## hexagonal mercury(II) sulfide (P63mc), cell parameters taken from HgSe
CAM-B3LYP results
computed electronic band gap: 2.5 eV
measured: unstrained HgS (phase not stated): band gap = 2.0 eV (pigment vermilion)

## HfTi2Pt4P4 (I-42m)
HSE06 results
computed electronic band gap: 1.5 eV